First-principles data

Task: estimate the r2SCAN result for trigonal Y6Ge2SiS14 [P3, No. 143].
Answer: heat of formation -1.72 eV/atom

Q: What does r2SCAN+rVV10 give for tetragonal HgTe [P42/mnm, No. 136]?
A: The net spin moment is 0.00 Bohr magnetons per atom.